Simulation summary

[optB88-vdW//rev-vdW-DF2] dissociation step *CH2OH → *CH2 + *OH on the (0001) facet of Ru (remark: not checked against measurements): ΔE_rxn (species adsorbed separately) = -0.86 eV
[RPBE//PBE0-D3(BJ)] gas-phase reaction Ni(CH2CHCH2)Cp → NiCp + CH2CHCH2 (remark: not checked against measurements): molar reaction enthalpy at 298 K = 299.6 kJ/mol
[DFT (r2SCAN)] P at the coincidence-lattice interface between Cu(111) and Si-terminated 3C-SiC(111), solute coverage 1 atom per 0.72 nm², 13:9 coincidence cell, 13.9° rotation, SiC strained -1.4% and -1.4% (remark: not checked against measurements; an idealized interface, with no sites tried inside the SiC; the conductor would break within itself first): surface segregation energy, substitutional solute in bulk Cu to the Cu fracture surface, negative if bound = -1.00 eV
[DFT (PBEsol)] β-Ga2O3 (-112) twin boundary (remark: not checked against measurements): GB energy = 0.606 J/m^2